First-principles data

NTa in P-6m2, I hopping between interstitial positions, at rest I takes a site of N and pushes that atom out, at the highest saddle for diffusion within the (001) plane, I next to 4 N and 4 Ta, host N/Ta displaced off the lattice sites by r2SCAN meta-GGA → vibrational energy ħω of I in the fixed host (lowest of three modes) 20 meV, vibrational energy ħω of I in the fixed host (middle of three modes) 34 meV, vibrational energy ħω of I in the fixed host (highest of three modes) 40 meV